Calculations on the (110) facet of ordered Ba0.5Sr0.25Ca0.25 (F-43m) (slab thickness = 16.6 Å) with DFT (r2SCAN) yield a work function of 2.6 eV.
Calculations on ordered K0.5Li0.5CuBr2 (I222) with PET-MAD-S 1.6 (machine-learned potential) yield a bulk modulus of 12 GPa.
Calculations on a neutral As-on-P antisite (site 3 of 4) in InGa5P4As2 (Cm) (36-atom cell) with hybrid DFT (HSE06) yield a theoretical widest gap near the Fermi level of 1.699 eV and a theoretical gap between filled and empty levels of 1.699 eV.
With hybrid DFT (HSE06), we obtain for a neutral Ti interstitial (Ti_{i}) in titanium platinum phosphide (TiPt5P) (P4/mmm) (pure-element reservoirs, 28-atom supercell) (remark: doubtful: it includes the strain energy of another functional's geometry) a defect formation energy of 2.4 eV.